Computed values

An Y vacancy defect (Vac_Y) in tetragonal Y2Hf2O5Se2 (#139) was studied in r2SCAN with HSE06 band edges, where its unpaired electron number in the q = -2 state equals 1 and its unpaired electron number in the q = -3 state equals 0.00.
a (11-20)-oriented hexagonal Ba3Sr3As2P4 surface (#189) (outermost layer 2 Ba, subsurface Ba, from the bulk band edges) was studied in r2SCAN+rVV10 (remark: The ionisation energy lies outside the usual range, so it may be wrong), where its electron affinity χ equals 1.00 eV.
Within HSE06, a (1 1 0)-oriented cubic HgCd7Te8 surface (#216) (outermost layer half a plane of Cd4Te4, subsurface HgCd3Te4, from the bulk band edges) is found to have an electron affinity χ of 4.56 eV.
Within HSE06, a random alloy of SiS1.778Se0.222 (Ibam) is found to have an Eg to the CB edge at the BZ-boundary k-point (0, 1, 0) of 3.64 eV.
Within r2SCAN, a configurationally random alloy of V2.5Ti2.5Se4 (#87) is found to have a formation energy of -1.00 eV/atom.
a (1 1 0)-oriented tetragonal Sr5Cu2O8 surface (#139) (outermost layer half a plane of Sr, subsurface 4 O, from the bulk band edges) was studied in HSE06 (remark: The ionisation energy lies outside the usual range, so it may be wrong), where its electron affinity χ equals -0.49 eV.
Within r2SCAN, a dilute Mn solute in SrAl4 (I4/mmm) (remark: it replaces Al; with a chemical potential of -0.2 eV for the replaced atom) is found to have a solution energy E_sol (elemental solute reference) of -0.06 eV.
Within r2SCAN with HSE06 band edges, Sr substituting for Cs (Sr_Cs) in rhombohedral CsMgH3 (#166) (6c site (0, 0, 0.21), in equilibrium with the host's decomposition products) (remark: further charges may be stable) is found to have a defect formation energy E^f for a mid-gap Fermi level of -0.16 eV.
Within HSE06, a H–H defect pair (H_i–H_i) in beta-Si3N4 is found to have a metastable (2+/+) CTL above the VBM of 3.84 eV, a metastable (2+/+) CTL below the CBM of 1.94 eV, a metastable (-/2-) CTL above the VBM of 4.18 eV and a metastable (-/2-) CTL below the CBM of 1.59 eV.
a (0 0 1)-oriented tetragonal LaNi2Ge2 surface (#139) (outermost layer half a plane of La, subsurface Ge) was studied in r2SCAN, where its vacuum work function equals 2.32 eV.
a (0 1 1)-oriented monoclinic C5H6O6U surface (#14) (outermost layer O, subsurface half a plane of O and H, from the bulk band edges) was studied in r2SCAN+rVV10, where its electron affinity χ equals 5.05 eV.
Within HSE06, the (11-20) surface of ScTiSbO6 (P-31c) (ending in 2 O over O, from the bulk band edges) is found to have an ionisation energy of 8.54 eV.
Within r2SCAN, a (1 0 2)-oriented tetragonal AgCu2AsS4 surface (#121) (outermost layer S, subsurface AgCu2AsS2, from the bulk band edges) is found to have an electron affinity χ of 5.29 eV.
a (0 0 1)-oriented arsenopyrite-type RhSb2 surface (outermost layer Sb, subsurface Sb and Rh) was studied in r2SCAN, where its specific surface energy equals 0.94 J m⁻².
a (1 0 0)-oriented monoclinic Sr3CaIr2O9 surface (#14) (outermost layer half a plane of Ca, subsurface O and Sr) was studied in r2SCAN, where its local moment on the iridium atoms nearest the surface equals 0.78 μB.
The complex formed by Be substituting for Si and vanadium substituting for Si in 4H-SiC was studied in HSE06, where its binding energy (energy cost of separating the pair) for Fermi energy at the valence band edge equals 0.38 eV, its binding energy (energy cost of separating the pair) for Fermi energy at mid-gap equals 0.80 eV, its binding energy (energy cost of separating the pair) for Fermi energy at the conduction band edge equals -0.80 eV and its binding energy (energy cost of separating the pair) for neutral pair from neutral constituents equals 1.46 eV.
Within HSE06, Si diffusing interstitially in hexagonal BN (#194) (hexagonal, doubly positive) is found to have a migration energy for two-dimensional diffusion in the (0 0 1) plane of 0.54 eV.
Within r2SCAN, a Nb–vacancy defect pair (Nb_Zr–Vac_Zr) in monoclinic ZrO2 (remark: the host may rearrange around Nb_Zr–v_Zr(+1); the host may rearrange around v_Zr(0); v_Zr can rearrange into a lower defect) is found to have a binding energy (energy cost of separating the pair) for Nb_Zr (q = +1) + Vac_Zr (q = 0) → (Nb_Zr-Vac_Zr) (q = +1) of 0.22 eV.
Within r2SCAN+rVV10, monoclinic CaMgBr4 (#12) is found to have a calculated monolayer energy gap of 5.28 eV.
Mg substituting for Ca (Mg_Ca) in scheelite-type CaSeO4 (chemical potential limit: equilibrium with host decomposition phases) was studied in r2SCAN with HSE06 band edges (remark: further charges may be stable), where its defect formation energy E^f for a mid-gap Fermi level equals 1.16 eV.
Within r2SCAN+rVV10, orthorhombic Ca4MgN (#63) is found to have a dNN(Ca–N) of 2.33 Å and a dNN(Ca–Mg) of 3.42 Å.
An O vacancy defect (Vac_O) in orthorhombic CaGaO(BO3) (#37) (8d site (0.15, 0.37, 0.73)) was studied in HSE06 (remark: further charges may be stable), where its (2+/0) CTL above the VBM equals 3.34 eV and its (2+/0) CTL below the CBM equals 2.52 eV.
a (0 2 1)-oriented orthorhombic BaAl2Si3O4N4 surface (#36) (outermost layer half a plane of Ba, subsurface Si and, on the other side, outermost layer half a plane of Ba, subsurface Al) was studied in r2SCAN, where its surface energy averaged over both terminations equals 1.95 J m⁻² and its half the trace of the mean surface stress tensor (tensile positive) equals 1.0 N/m.
Ta substituting for Zn (Ta_Zn) in zinc-blende ZnSe was studied in r2SCAN with HSE06 band edges (remark: further charges may be stable), where its spectral width of the emission at T = 300 K (e⁻ capture, initial q = +2) equals 0.30 eV.
Within PBE0, Be on Al's site next to C on N's site in wurtzite AlN (P63mc) (remark: Be_Al–C_N(+4) may not be converged) is found to have a metastable (4+/3+) CTL above the VBM of 1.48 eV.
Within r2SCAN, a (0 0 1)-oriented tetragonal NdRh2Si2 surface (#139) (outermost layer half a plane of Nd, subsurface Si) is found to have a specific surface energy of 1.59 J m⁻².
Within HSE06, a (0 0 1)-oriented orthorhombic Ag3TaTe2Se2 surface (#35) (outermost layer half a plane of Ag, subsurface 2 Te, from the bulk band edges) is found to have an ionisation energy of 4.74 eV.
Mg substituting for Sc (Mg_Sc) in trigonal ScAlTeO6 (#163) was studied in r2SCAN with HSE06 band edges (remark: further charges may be stable), where its spectral width of the emission at T = 300 K (e⁻ capture, initial q = 0) equals 0.73 eV.
Within r2SCAN with HSE06 band edges, Mo on Ta's site in Ta2Ni3S8 (Pbam) (remark: further charges may be stable) is found to have a zero-phonon line energy E_ZPL for capture of a hole by the defect with charge 0 of 0.88 eV, a reorganisation energy λ for hole capture by a centre of charge 0 of 0.05 eV, an emission peak energy for radiative hole capture in charge state 0 of 0.84 eV and a full width at half maximum of the emission band at 300 K for hole capture at charge 0 of 0.11 eV.
Nb on Zr's site in NaRhZrO4 (Imma) was studied in HSE06, where its (+/0) CTL above the VBM equals 1.88 eV, its donor ionization energy (+/0) equals 1.20 eV, its acceptor ionization energy (0/-) equals 2.29 eV and its (0/-) CTL below the CBM equals 0.79 eV.
a (0 0 1)-oriented tetragonal CaFe2P2 surface (#139) (outermost layer half a plane of Ca, subsurface P) was studied in r2SCAN, where its local moment on the iron atoms nearest the surface equals 2.35 μB.
a (1 0 0)-oriented orthorhombic La4Bi2S9 surface (#62) (outermost layer half a plane of S, subsurface S, La, BiS, Bi, S, S, S, S, La, La, La, S, S, S, S, La, La, La, S, S, S, S, Bi, BiS, La, S, 2 S and S) was studied in r2SCAN+rVV10, where its unoccupied surface-state position below the conduction band edge equals 0.14 eV and its average surface stress (fxx + fyy)/2 (positive in tension) equals -0.1 N/m.